C₂In₂Nb₃Zr (P3m1, No. 156)
functional: DFT-r2SCAN
calculated band gap: 0.00 eV

La₃Si₂ (P4/mbm, No. 127)
functional: DFT-r2SCAN
shear modulus: 31 GPa
Young's modulus: 80 GPa